DFT results

When HfZr4Se7Te3 in P3m1 is calculated with r2SCAN, the average DOS within approximately ±0.4 eV of the Fermi level is 0.194 states/eV per atom. When S substituting for O (site 1 of 3) in LiBa5Nb4O15 in R-3m (1 in 15) is calculated with HSE06, the average DOS within approximately ±0.4 eV of the Fermi level is 0.121 states/eV per atom.